Simulation summary

Li3CeSb2 (space group P-3m1), (10-10) surface, 3.9 Å film; DFT-HSE06 (remark: doubtful); workfunction: 2.98 eV
Nb<sub>3</sub>WMo<sub>6</sub> (space group P2<sub>1</sub>/m), (100) surface plane, 15.0 Å film; DFT-PBEsol; workfunction: 3.69 eV